{"compound": "palladium diarsenide (PdAs2)", "space_group": "C2/c", "method": "HSE06", "heat of formation [eV atom⁻¹]": -0.42}
{"compound": "defect chalcopyrite zinc gallium telluride", "method": "the RPA on formation and cohesion (on r²SCAN's orbitals)", "formation energy in the random phase approximation [eV atom⁻¹]": -0.49, "atomisation energy per atom within the random phase approximation (RPA) [eV atom⁻¹]": 2.70}